DFT-r2SCAN gives nickel interstitial in amorphous InGaZnO4 (net charge +2, mean of per-cell minimum-energy sites) (remark: a learned potential made the glass) a net atomic charge of Ni from Bader analysis of 1.27 e and a net magnetic moment (spin) of 2 μB.